DFT results

Within DFT-r2SCAN, Cu2MgSnS4 [I-42m] (remark: signs depend on the cell's orientation) is found to have a piezoelectric stress coefficient (e14) of -0.28 C/m² and a piezoelectric stress coefficient (e36) of -0.15 C/m².
Within r2SCAN+rVV10 and r2SCAN, C$_7$H$_3$N$_2$NaO$_6$ [P3$_1$21] (remark: signs depend on the cell's orientation) is found to have a piezoelectric stress coefficient (e11) of 0.02 C/m² and a piezoelectric stress coefficient (e14) of 0.04 C/m².